The fluorine–vacancy complex (FO–VO) in α-quartz SiO2 (net magnetization 0 μB (q = +1), 1 μB (q = 0)) was studied in HISS (remark: such values missed their lab check), where its relaxation energy (charge +1, from the geometry of charge 0) equals 2.23 eV and its relaxation energy (charge 0, from the geometry of charge +1) equals 2.53 eV.
SiH3CH3 adsorbed on Ru/Si-terminated CsCl-type RuSi(110) precovered with 3.1 PF3 per nm² (lateral cell area: 0.97 nm²) was studied in RPBE//rev-vdW-DF2 (remark: the same calculation in rev-vdW-DF2 missed its lab check on clean surfaces; it may split as it lands), where its adsorption energy (negative if bound) equals -0.30 eV and its change in adsorption energy from the clean surface (positive if weaker) equals 0.59 eV.
Pd at the fcc Ir Σ5 (310)[001] symmetric tilt GB (areal solute density 1/0.94 nm⁻²) was studied in RPBE (remark: only its sign in r2SCAN was checked against measurements), where its Rice-Wang change in the work of separation per solute atom (negative if embrittling) (solute at its most stable site on either fracture surface) equals -0.69 eV.
The etch step (*Ge)(*Si)(*SiF)GeF + F2(g) → (*Si)(*SiF)GeF2 + *GeF (F2 breaking the Ge-Ge back bond) on Si0.5Ge0.5(100)-(2×1), with one F on each dimer atom (at the Ge that starts bonded to F at 1.75, Si at 2.40, Si at 2.47 and Ge at 2.43 Å, whose 2.43 Å bond breaks, 1.22 nm² cell) was studied in r²SCAN+rVV10 (remark: not checked against measurements; one random arrangement of the alloy), where its reaction energy (from the separated reactants to the product) equals -5.71 eV.
interstitial H near the interface of Si3N4 on GaN(1-100) (5.8 Å into the GaN from interface 2, bonded to 1 Ga + 1 N at charge +1, bonded to 3 Ga at charge -1, Fermi level at the VBM of GaN, against H2 molecules) was studied in HISS (remark: one site in one model; the H stays a proton, with its electrons on the stack's own atoms; not checked against measurements), where its formation energy (charge 0) equals 2.96 eV.
Within r2SCAN, a substitutional rhenium impurity at the calcium site (ReCa) in fluorite CaF2 is found to have a distance from the Re atom to its nearest neighbour, F (charge +1) of 2.17 Å, a displacement of the Re atom from the lattice site (charge +1) of 0.00 Å, a distance from the Re atom to its nearest neighbour, F (charge 0) of 2.00 Å, a displacement of the Re atom from the lattice site (charge 0) of 1.03 Å, a distance from the Re atom to its nearest neighbour, F (charge -1) of 2.06 Å and a displacement of the Re atom from the lattice site (charge -1) of 1.24 Å.
Hf(NMe2)4 adsorbed on AlN(10-10), with one NH2 on each top Al and one H on each top N (molecularly adsorbed at 1.08 per nm²) was studied in rev-vdW-DF2//r²SCAN+rVV10 (remark: not checked against measurements), where its adsorption energy (negative if bound) equals -0.82 eV.
Within RPBE on r²SCAN geometries, substitutional bismuth on an niobium site in a-Ni60Nb40 (mean value over the sites sampled) (remark: not checked against measurements; a learned potential made the glass; only 2 sites gave a value) is found to have a substitution energy (against bulk Bi and bulk Nb) of 1.04 eV.
Within ωB97M(2) with measured sublimation enthalpies, the reaction Ni(iPr-dad)2(g) + 42/5 chd(g) → Ni(s) + 42/5 C6H6(g) + 6 C2H4(g) + 4 HCN(g) + 52/5 H2(g) (chd: 1,3-cyclohexadiene, iPr-dad: 1,4-diisopropyl-1,4-diazabutadiene) (remark: the same calculation in ωB97M-V missed its lab check) is found to have a reaction enthalpy at 298 K of 7.00 eV.
Within PBEsol on HSE06 geometries, a substitutional scandium impurity at the hafnium site (ScHf) in ZrHfO4 (#7) (polar orthorhombic phase, Hf and Zr in alternate (001) planes, charge +1, spin 1, about C1 symmetry, nucleus: O with 1 Sc at 2.15 Å, 1 Hf at 2.25 Å and 1 Zr at 2.27 Å, with the most spin, mean of 2 alike) (remark: a lower, rearranged state exists) is found to have an isotropic ¹⁷O hyperfine coupling a of -11.1 MHz, an axial ¹⁷O hyperfine coupling b (A∥ = a + 2b) of -40.1 MHz, a quadrupole coupling eQVzz/h of ¹⁷O of -8.20 MHz and a net spin on the atom (in its Voronoi cell) of 0.561 electrons.
the aqueous-phase conversion of [Sn(C2H4O2)(OH)(H2O)2]⁺ to [Sn(C2H3O2)(OH)(H2O)] with release of H2O and H⁺ (ligand, in any protonation state: acetate) was studied in ωB97M-V/C-PCM//B3LYP-D4 with no outer waters and a literature proton hydration energy (remark: the same calculation in ωB97M-V/SMD missed its lab check), where its pKa at 25 °C equals -3.0.
Within r²SCAN with semicore states, an O atom (bonded to 1 In and 3 Zn at 1.84 to 2.16 Å) in amorphous indium-zinc oxide (1:5 In:Zn) (sample 3, generated by quenching, no defect introduced) (remark: such values missed their lab check; a learned potential made the glass) is found to have a quadrupole coupling C_Q of ¹⁷O of 1.29 MHz.
Within r²SCAN+rVV10 with PBEsol's Born charges and ε∞, rutile TiO2 with 2 Ga for Ti and 1 W for Ti in 16 formula units (lowest arrangement found, stress-free, space group Fmm2, the ideal rutile cell's axes a ≤ b, single domain at 0 K and fixed strain) (remark: this method missed its lab check; functionals disagree over twofold along one direction; the cell is polar, so this may be a frozen ferroelectric's response; undoped rutile TiO2 comes out much too soft) is found to have a mean static permittivity of 234, a static permittivity along a of 226, a static permittivity along b of 226 and a static permittivity along c of 249.
Within r²SCAN with half a core hole, an O atom (neighbours Ga at 1.87 Å (which has 4 O), Ga at 1.93 Å (4 O), Ga at 2.01 Å (4 O); 1.69 Å from the defect) at an O vacancy (charge +2; the missing O was bonded to 3 Ga; nearest metals Ga at 1.7 Å, Ga at 2.1 Å, Ga at 2.2 Å, Ga at 2.4 Å and Ga at 3.2 Å) in amorphous indium-gallium oxide (1:5 In:Ga) (broadening = 1 eV, energy calibrated to expt. ZnO peak) (remark: not checked against measurements; a learned potential made the glass) is found to have a peak cross-section of the O K-edge absorption (1st of 3 peaks) of 1.57 Mb, a peak cross-section of the O K-edge absorption (2nd of 3 peaks) of 0.99 Mb and a peak cross-section of the O K-edge absorption (3rd of 3 peaks) of 0.68 Mb.
The arsenic–scandium complex (AsSi–ScSi) in 4H-SiC (4H polytype, Si(h) and Si(k) sites, q = +1, S = 1/2, symmetry ~Cs) was studied in DD-PBE0 on HSE06 geometries, where its net spin on all the As atoms equals 0.00 electrons, its net spin on all the C atoms equals 0.86 electrons, its net spin on all the Sc atoms equals 0.10 electrons and its net spin on all the Si atoms equals 0.04 electrons.
Within r2SCAN, a Zn atom (neighbours O at 1.93, 2.01, 2.04, 2.16 and 2.26 Å; nearest metal Zn at 2.84 Å; 2.36 Å from the defect) at interstitial H (charge +1; as a hydroxyl; nearest metals Zn at 2.4 Å, In at 2.6 Å, Zn at 2.7 Å, In at 2.7 Å and In at 2.8 Å) in amorphous In-Zn oxide (In:Zn = 5:1) (remark: not checked against measurements; a learned potential made the glass; without the cell's charged background, about 0.2 eV higher per unit of positive charge; with the core hole its sign may differ) is found to have an initial-state Zn 1s binding-energy shift (relative to its element's mean in the defect-free film) of 0.23 eV and an initial-state Zn 1s binding-energy shift (relative to the same atom without the defect) of 0.39 eV.
Within PBEsol ΔSCF on r²SCAN+rVV10 geometries, a surface O atom (bonded to 2 Ti, and to Si of the adsorbate; 0.1 Å above the adsorbate-free surface's top heavy atom) beside reacted SiMe3Cl (split into C3H9Si (on O) and Cl (on Ti)) on clean rutile TiO2(110) surface (coverage = 0.87/nm2) (remark: its lab check passed, but had no case like this; other products may be lower) is found to have a core-level O 1s binding energy (from the vacuum level of the adsorbate-free surface, calibrated to one measured line) of 536.45 eV and a core-level O 1s binding-energy shift (relative to the substrate's own line) of 0.34 eV.
Within r2SCAN, a self-supporting film (orientation (11-20), thickness 3.01 nm) of Os (#194) (22-layer slab) (remark: magnetic here, unlike the bulk, perhaps spuriously; functionals differ widely on its moments) is found to have a largest atomic magnetic moment of 0.52 μB, a lowest atomic magnetic moment (negative if opposed to the largest) of 0.00 μB and a net sum of the atomic magnetic moments (per 44-atom cell) of 2.40 μB.
The gallium–vacancy complex (GaZn–VZn) in ZnO (lowest-energy structure taken separately for each charge) was studied in HSEsol (remark: its two charges lie on unlike sites or axes; not checked against measurements), where its transition level above valence band (0/-1) equals 0.72 eV, its pressure coefficient of the transition level's height above the valence band (0/-1) equals -4 meV/GPa and its pressure coefficient of the transition level's depth below the conduction band (0/-1) equals 19 meV/GPa.
Within LAK on r²SCAN geometries, an O atom (bonded to 2 In and 2 Ga; 3.51 Å from the defect) at an O vacancy (charge +2; the missing O was bonded to 3 In and 1 Ga; nearest metals In at 2.3 Å, In at 2.3 Å, Ga at 2.5 Å, In at 2.9 Å and Ga at 3.6 Å) in amorphous In-Ga oxide (In:Ga = 1:2) (remark: such values missed their lab check; a learned potential made the glass; includes a lasting rearrangement of the glass) is found to have a quadrupole coupling C_Q of ¹⁷O of 4.62 MHz.
One impact of a neutral 25 eV Ar atom on F-covered W(110) (14.2 F nm⁻², added to the bare surface) (impinging along the normal, lateral distances 1.68 Å to F raised 1.6 Å above the top and 1.37 Å to F raised 1.3 Å above the top, 0 K slab, depths referenced to the host's top atom (positive below, negative above)) was studied in r²SCAN molecular dynamics (remark: one trajectory, not a mean), where its distance from the projectile to its nearest atom (at 1.2 fs) equals 3.24 Å, its distance from the projectile to its nearest atom (at 7.1 fs) equals 2.71 Å, its distance from the projectile to its nearest atom (at 13 fs) equals 2.25 Å, its distance from the projectile to its nearest atom (at 19.1 fs) equals 1.87 Å, its distance from the projectile to its nearest atom (at 27.1 fs) equals 1.87 Å and its distance from the projectile to its nearest atom (at 38.5 fs) equals 2.00 Å.
Si2H6 adsorbed on the Si-terminated (10-12) face of NbSi2 after preadsorption of 3.9 N(CH3)2 species per nm² (lateral cell area: 1.53 nm²) was studied in rev-vdW-DF2 (remark: the layer rearranges into a higher form than its reference, and a lower one may exist; an adsorbed state may be short-lived), where its shortest bond from adsorbate Si to surface Nb equals 2.69 Å, its shortest bond from adsorbate Si to surface Si equals 2.71 Å, its shortest bond from adsorbate H to surface Nb equals 1.86 Å, its longest Si-H bond length within the adsorbate equals 1.80 Å and its Si-Si bond length within the adsorbate equals 2.38 Å.
Within r2SCAN, polar orthorhombic (Pca21) HfO2 with Ti on 6.25% of the cation sites ((111) epitaxial film, biaxial strain of -2%, alloy modelled by one Hf30Ti2O64 SQS, spatially uniform switching by oxygen transit through the metal planes, via Pbcm) (remark: not checked against measurements) is found to have a switching barrier of 147.1 meV per formula unit, an energy of the reversed state relative to the start, with the dopants left in place of -3.8 meV per formula unit and a spontaneous polarization (half the charge switched along c) of 68.1 μC/cm².
Within HISS, the O-site N dopant in a-InGaZnO4 (on an O site originally bonded to Ga (1.92 Å), Zn (2.00 Å), Ga (2.11 Å), In (2.25 Å)) (remark: a learned potential made the glass; not checked against measurements, and a related check on crystals missed; one site in one model; includes a lasting rearrangement of the glass) is found to have a reaction energy of filling the O vacancy (negative if favourable) (from ½N2, charge 0 when empty and -1 when filled, Fermi level at the conduction band minimum) of -1.57 eV and a reaction energy of filling the O vacancy (negative if favourable) (from ½N2, charge +2 when empty and -1 when filled, Fermi level at the conduction band minimum) of -1.84 eV.